DFT results

When the gas-phase dissociative electron attachment e⁻ + Nb(NtBu)Cl3 → Nb(NtBu)Cl2⁻ + Cl is calculated with r2SCAN-D4//ωB97X-D3(BJ) (remark: not checked against measurements; a ground state's spin is unsure), the thermochemical onset at 0 K is 3.10 eV.

When a single platinum adatom on platinum (111) with a quarter-monolayer oxygen coverage is calculated with r2SCAN+rVV10 (remark: the adatom is metastable, as it's lower once it enters or rearranges the surface; the program warned about an electronic state; the added element's arrangement is assumed), the closest O separation at the energetically most favourable adsorption site is 1.89 Å, the adsorption height at the most stable site, measured from the clean surface's topmost atom is 0.73 Å, the Bader charge at the lowest-energy site is 0.38 e and the adatom spin moment magnitude (Hirshfeld) at the preferred adsorption site is 0.00 Bohr magnetons.

We ran transition-state theory on ωB97M-V//r2SCAN+rVV10 with a CCSD(T) cluster correction on the etch step (*O)3SiF + HCl(g) → (*O)2SiClF + *OH (HCl breaking the Si-O back bond) on α-cristobalite SiO2(101) with 4.9 single silanols per nm² (1.63 nm² cell) (remark: r2SCAN+rVV10 missed its lab check on barriers) and found that its log10 r (r in s⁻¹ per free site) from the gas phase at 1 Torr, 25 °C is -21.2, its log10 r (r in s⁻¹ per free site) from the gas phase at 1 Torr, 250 °C is -11.1, its log10 r (r in s⁻¹ per free site) from the gas phase at 1 Torr, 600 °C is -5.7, its log10 of the rate constant (s⁻¹) from the adsorbed state at 25 °C is -18.0, its log10 of the rate constant (s⁻¹) from the adsorbed state at 250 °C is -5.2 and its log10 of the rate constant (s⁻¹) from the adsorbed state at 600 °C is 1.6.

When a Zn atom (neighbours O at 1.83, 1.84 and 2.04 Å; nearest metal In at 2.90 Å; 2.4 Å from the defect) at an O vacancy (charge +2; the missing O was bonded to 1 Ga and 2 Zn; nearest metals Zn at 2.4 Å, Zn at 2.5 Å, Ga at 2.7 Å, In at 2.9 Å and Ga at 3.4 Å) in a-In–Ga–Zn–O with cation ratio In:Ga:Zn = 5:1:3 is calculated with LAK ΔSCF on r2SCAN geometries (remark: not checked against measurements; a learned potential made the glass; without the cell's charged background, about 0.2 eV higher per unit of positive charge), the Zn 2p BE shift vs. mean Zn BE of the defect-free film is 0.87 eV.